DFT results

bare ruthenium(0001), reaction Hf(MeCp)2Me(OMe) → C14H19HfO* + H* (by C-H scission; Hf(MeCp)2Me(OMe) = methoxo(methyl)bis(methylcyclopentadienyl)hafnium) at a full inhibitor layer of ethanol (bound by EtOH → C2H5O* + ½ H2; 5.7 per nm²), less one molecule per cell,, 1.57 nm² periodic slab model by r2SCAN+rVV10 (remark: an unconfirmed saddle; the inhibitors move aside, over an unknown barrier) -> transition-state C–H distance (reacting atoms) 1.61 Å, transition-state H–Ru distance (reacting atoms) 1.70 Å, transition-state C–Ru distance (reacting atoms) 2.34 Å